scalar-relativistic LDA gives an isolated pair of neutral Cu and Ge atoms (lowest electronic state found, relative to the separate atoms) (remark: not checked against measurements) a two-body interaction energy at 0.25 Å separation of 9524.3 eV, a two-body interaction energy at 0.3 Å separation of 6242.8 eV, a two-body interaction energy at 0.35 Å separation of 4184.6 eV, a two-body interaction energy at 0.4 Å separation of 2826.0 eV, a two-body interaction energy at 0.45 Å separation of 1978.6 eV and a two-body interaction energy at 0.5 Å separation of 1434.8 eV.
scalar-relativistic PBE0 gives the isolated neutral As–Os diatomic system (lowest state found, referenced to the free atoms) (remark: not checked against measurements; lacks spin-orbit coupling, which matters here) a two-body interaction energy at 1.6 Å separation of 7.522 eV, a two-body interaction energy at 1.8 Å separation of -0.413 eV and a two-body interaction energy at 2 Å separation of -2.880 eV.
scalar-relativistic r2SCAN gives the isolated neutral Si–Tc diatomic system (lowest state found, referenced to the free atoms) (remark: not checked against measurements; r2SCAN's free Tc atom has a configuration that isn't the lowest in CCSD(T)) a two-body interaction energy at 0.9 Å separation of 160.0 eV, a two-body interaction energy at 1 Å separation of 100.3 eV, a two-body interaction energy at 1.1 Å separation of 62.58 eV, a two-body interaction energy at 1.2 Å separation of 38.86 eV, a two-body interaction energy at 1.3 Å separation of 23.52 eV and a two-body interaction energy at 1.4 Å separation of 13.82 eV.
scalar-relativistic r2SCAN gives the isolated neutral Zn–Ba diatomic system (lowest state found, referenced to the free atoms) (remark: not checked against measurements) a two-body interaction energy at 0.7 Å separation of 773.5 eV, a two-body interaction energy at 0.8 Å separation of 463.4 eV, a two-body interaction energy at 0.9 Å separation of 280.3 eV, a two-body interaction energy at 1 Å separation of 174.6 eV, a two-body interaction energy at 1.1 Å separation of 112.7 eV and a two-body interaction energy at 1.2 Å separation of 74.85 eV.